Computed values

With transition-state theory on HSE06-D3(BJ)//r²SCAN+rVV10, we obtain for the reaction GeH4(g) + Cl* → H* + GeH3Cl(g) (exchange with a surface group; the two bonds swap partners) at a surface Si atom on Cl-covered pseudomorphic Si₀.₅Ge₀.₅(001)-2×1 with the in-plane lattice of Si, film strain −2.0% (2.36 nm² supercell) (remark: not checked against measurements; one random arrangement of the alloy) a log10 of the rate of crossing the barrier in s⁻¹ (from the gas at 1 Torr, per free site, 400 °C) of -7.3, a log10 of the rate of crossing the barrier in s⁻¹ (from the gas at 1 Torr, per free site, 600 °C) of -4.9, a log10 of the rate of crossing the barrier in s⁻¹ (from the gas at 1 Torr, per free site, 800 °C) of -3.3 and a log10 of the rate of crossing the barrier in s⁻¹ (from the gas at 1 Torr, per free site, 1000 °C) of -2.2.